Calculations on the aqueous [Cu(C₆H₅O₇)(H₂O)₃]⁻ ion (octahedral, doublet, ligand bound by 1 alcohol OH and 2 carboxyl O, protonated at coordinated alcohol O; ligand, in any protonation state: citrate) with B3LYP-D4/C-PCM with no outer waters yield a bond length from Cu to the ligand's carboxyl O of 1.970 Å, a bond length from Cu to the ligand's alcohol OH of 2.290 Å, a shortest bond length from Cu to water of 2.055 Å and a longest bond length from Cu to water of 2.377 Å.
With r²SCAN, we obtain for Be on Si's site in 3C-SiC in F-43m (in its lowest form at each charge) (remark: not checked against measurements) a relaxation volume (charge -2, Fermi level at the valence band top) of -0.4 Å³, a relaxation volume (charge -2, Fermi level at the conduction band bottom) of 0.5 Å³, a slope of the formation energy with tensile biaxial strain in the (001) plane (charge -2, Fermi level at the valence band top) of 8 meV/% and a slope of the formation energy with tensile strain under uniaxial stress along [110] (charge -2, Fermi level at the valence band top) of 4 meV/%.